First-principles data

[Co(CH4N2S)(H2O)5]2+ cation in aqueous media, octahedral, quartet, ligand bound by 1 S; ligand, in any protonation state: thiourea | ωB97M-V/SMD//B3LYP-D4 with 12 explicit outer waters (remark: a structure keeps a stray imaginary mode) | net IAO charge on the outer-sphere waters: 0.51 e
aqueous [Hf(HPO4)(OH)2(H2O)3], pentagonal bipyramidal, singlet, ligand bound by 2 phosphoryl O, protonated at phosphoryl O; ligand, in any protonation state: phosphate | ωB97M-V/SMD//B3LYP-D4 with 12 explicit outer waters | net IAO charge on the outer-sphere waters: 0.19 e
[Cu(CN)2(H2O)2]⁻(aq), roughly seesaw, singlet, ligand bound by 2 C; ligand, in any protonation state: cyanide | ωB97M-V/SMD//B3LYP-D4 with 12 explicit outer waters | net IAO charge on the outer-sphere waters: -0.09 e
uncharged aqueous species [MgF(OH)(H2O)4], S = 0 state in an octahedral environment | ωB97M-V/SMD//B3LYP-D4 with 12 explicit outer waters | net IAO charge on the outer-sphere waters: -0.03 e
[PtCl2(OH)3(H2O)]⁻(aq), S = 0 state in an octahedral environment | ωB97M-V/SMD//B3LYP-D4 with 12 explicit outer waters | net IAO charge on the outer-sphere waters: -0.21 e
[TiF(H2O)5]3+ cation in aqueous media, S = 0 state in an octahedral environment | ωB97M-V/SMD//B3LYP-D4 with 12 explicit outer waters | net IAO charge on the outer-sphere waters: 1.17 e
aqueous-phase [Cu(C2H3N3)2(H2O)]+, T-shaped, singlet, ligand bound by 2 ring N, protonated at ring N ×2; ligand, in any protonation state: 1,2,4-triazole | ωB97M-V/SMD//B3LYP-D4 with 12 explicit outer waters | net IAO charge on the outer-sphere waters: 0.11 e
aqueous [Ru(C6H5N3)(H2O)5]²⁺, octahedral, singlet, ligand bound by 1 ring N, protonated at ring N; ligand, in any protonation state: benzotriazole | ωB97M-V/SMD//B3LYP-D4 with 12 explicit outer waters | net IAO charge on the outer-sphere waters: 0.51 e
uncharged aqueous species [Ta(C2H4NO2)(OH)4], octahedral, singlet, ligand bound by 1 O on N and 1 carbonyl O, protonated at amide N; ligand, in any protonation state: acetohydroxamate | ωB97M-V/SMD//B3LYP-D4 with 12 explicit outer waters | net IAO charge on the outer-sphere waters: 0.03 e
[CrO2F3]⁻(aq), triangular bipyramid, multiplicity 1 | ωB97M-V/SMD//B3LYP-D4 with 12 explicit outer waters | net IAO charge on the outer-sphere waters: -0.13 e
uncharged aqueous species [Sn(C2H3O2)(OH)3(H2O)2], octahedral, singlet, ligand bound by 1 carboxyl O; ligand, in any protonation state: acetate | ωB97M-V/SMD//B3LYP-D4 with 12 explicit outer waters | net IAO charge on the outer-sphere waters: -0.10 e
uncharged aqueous species [Ti(C2H5O2)(OH)3], trigonal bipyramidal, singlet, ligand bound by 1 alcohol O and 1 alcohol OH, protonated at coordinated alcohol O; ligand, in any protonation state: ethylene glycol | ωB97M-V/SMD//B3LYP-D4 with 12 explicit outer waters | net IAO charge on the outer-sphere waters: 0.05 e